Formula; Symmetry; Method; TDDFT absorption depth at 30.4 nm [nm]; TDDFT absorption depth at 58.4 nm [nm]; Reflectance at a wavelength of 30.4 nm from time-dependent density functional theory [%]; Reflectance at a wavelength of 58.4 nm from time-dependent density functional theory [%]
GaMoO2; P2/c; r2SCAN; 14.0; 7.8; 0.77; 9.5
fluorite-type CoSi2; Fm-3m; r2SCAN; 45.0; 14.7; 0.47; 20.4
wurtzite AlP; P63mc; r2SCAN; 291.7; 61.5; 0.16; 5.2
IrRe7; P-3m1; r2SCAN; 33.1; 3.9; 0.37; 48.4
tetragonal GeO2; -; r2SCAN; 16.8; 5.3; 1.46; 23.8
MgAl3Si5; P-43m; r2SCAN; 471.1; 154.4; 0.10; 2.8
B6MoRe2; R-3m; r2SCAN; 21.2; 5.6; 0.83; 47.3
Co3Si7; Im-3m; r2SCAN; 46.5; 16.9; 0.44; 25.6